DFT results

monoclinic PoCl in C2/m was studied in rVV10 (remark: doubtful: the gap is so narrow that the bands may be inverted), where its conduction-band effective mass equals 0.18 m₀.
Within PBEsol, cubic H₈PNF₂ in F4̄3m is found to have a conduction-band effective mass of 0.74 m₀.
orthorhombic potassium platinum oxide K₂PtO₂ in Cmc2₁ was studied in LDA (remark: doubtful), where its conduction-band effective mass equals 1.73 m₀.
orthorhombic MgZn₂S₂Te in Imm2 was studied in r2SCAN, where its conduction-band effective mass equals 0.20 m₀.
Within HSE06+D3(BJ), monoclinic Sc₃H₂FBr₃I₃ in Cm is found to have a conduction-band effective mass of 1.72 m₀.
Within r2SCAN, monoclinic yttrium scandium indium nitride YScIn₂N₄ in C2/m is found to have a conduction-band effective mass of 0.22 m₀.
tetragonal Li₂TlPO₄ in I4̄2m was studied in r2SCAN, where its conduction-band effective mass equals 0.72 m₀.
rhombohedral gold aluminum sulfide AuAlS₂ in R3̄m was studied in rMGGAC, where its conduction-band effective mass equals 0.32 m₀.
B2CSe in I-42d was studied in LMBJ, where its conduction-band effective mass equals 0.35 m₀.
Within LDA+SOC, orthorhombic CaGeF₄ in Amm2 is found to have a conduction-band effective mass of 0.56 m₀.
Within PBEsol, rhombohedral barium palladium selenide Ba₂PdSe in R3̄m (remark: doubtful) is found to have a conduction-band effective mass of 0.26 m₀.
hexagonal cesium sodium sulfide CsNaS in P6₃/mmc was studied in TASK, where its conduction-band effective mass equals 0.44 m₀.